* Al4AsP3 in P-43m: PBEsol mean electron effective mass 0.29 m_e
* monoclinic In3Al2GaSb6 in C2: PBEsol (remark: doubtful: the gap is so narrow that the bands may be inverted) mean electron effective mass 0.02 m_e
* monoclinic WMoO6 in Pm: r2SCAN+rVV10 (remark: doubtful) mean electron effective mass 0.77 m_e
* trigonal InGaSe2 in P-3m1: LDA (remark: doubtful: the gap is so narrow that the bands may be inverted) mean electron effective mass 0.05 m_e
* CdHgBr4 in C2/m, sheet, 2 layers: PBEsol+D3(BJ) mean electron effective mass 0.37 m_e
* trigonal Sn4SeS7 in P3m1: GLLB-SC mean electron effective mass 0.42 m_e
* HfZrNi2Sn2 in R3m: PBE mean electron effective mass 0.54 m_e
* monoclinic As2Te3 in C2/m, nanosheet, 4 layers: PBE+D3(BJ) mean electron effective mass 0.89 m_e
* monoclinic Sb2OS2 in C2/m, nanosheet, 2 layers: optB88-vdW mean electron effective mass 0.97 m_e
* monoclinic W2S3Se in Cm, nanosheet, 1 layer: PBE+D3(BJ) (remark: doubtful) mean electron effective mass 0.41 m_e
* Sb2SeSI2 in Pmc21: GLLB-SC mean electron effective mass 0.36 m_e
* Al2InGa5As8 in Cm: LDA mean electron effective mass 0.04 m_e
* monoclinic Zn2ZrTiO6 in C2/m: PW91 mean electron effective mass 1.18 m_e
* cubic Li6MnCl8 in Fm-3m: r2SCAN+rVV10 (remark: doubtful) mean electron effective mass 3.38 m_e
* In6AlGaN8 in Cm: mBJ mean electron effective mass 0.14 m_e
* PbCdTeSO6 in Pm: r²SCAN mean electron effective mass 1.08 m_e
* 3R-MoS2, nanosheet, 2 layers: rSCAN (remark: doubtful) mean electron effective mass 0.48 m_e
* orthorhombic Cs2Ag2I3Cl3 in Fmm2: LDA (remark: doubtful: the gap is so narrow that the bands may be inverted) mean electron effective mass 0.25 m_e
* tetragonal Ag2AlGaTe4 in I-4: SCAN mean electron effective mass 0.09 m_e
* rhombohedral ScInO3 in R3c: PBEsol mean electron effective mass 0.39 m_e
* orthorhombic Cs2MnH3F3 in Fmm2: PBE mean electron effective mass 2.16 m_e
* Hf2ZrS2Se4 in Cm, sheet, 2 layers: TPSS (remark: doubtful) mean electron effective mass 0.41 m_e
* MgHg3Ge2Se8 in C2: PBE mean electron effective mass 0.08 m_e
* triclinic SiGeS2Se2 in P1: LDA mean electron effective mass 0.51 m_e